Q: What does B3LYP-D4/C-PCM give for the fourth transition state in the aqueous cleavage of the In-P bond of In(OH)2(H2O)-PH2 (a cluster model of InP) by acetic acid (3 further explicit waters, etchant at 1 mol/L, a path on which the metal first binds the new group; at this point: In-O breaks)?
A: The r(In–P_leaving) is 2.696 Å and the abs(ν_imag) is 30 cm^-1.

Q: What does ωB97X-D3(BJ) give for InF3 + PH3 → In(PH2)F2 + HF (gas-phase protonolysis)?
A: The In-P distance (new bond, first product) is 2.43 Å, the MBO of the newly formed In–P bond in product 1 is 1.10, the Hirshfeld stockholder charge on the first product's indium atom is 0.73 e, the interatomic distance R(H-F) of the newly created bond in the second product is 0.93 Å and the MBO of the newly formed H–F bond in product 2 is 0.97.